DFT results

Task: estimate the PBEsol ΔSCF on r2SCAN+rVV10 geometries result for a surface Y atom (bonded to 5 O, and to Cl of the adsorbate; 1.5 Å below the adsorbate-free surface's top heavy atom; one of 3 alike) beside the adsorbed product of the step O-H* + TiCl4 → O-TiCl3* + HCl on hydroxylated (111) surface of bixbyite-type Y2O3 with a bridging OH coverage of 3.1 nm⁻² (surface concentration Γ = 0.52 nm⁻²) (remark: its lab check passed, but had no case like this; its calibration, in a metal, may not carry over; the product may have lower forms; less sure for a transition metal in a compound).
Answer: core-level Y 3d5/2 binding energy (from the vacuum level of the adsorbate-free surface, calibrated to one measured line) 160.21 eV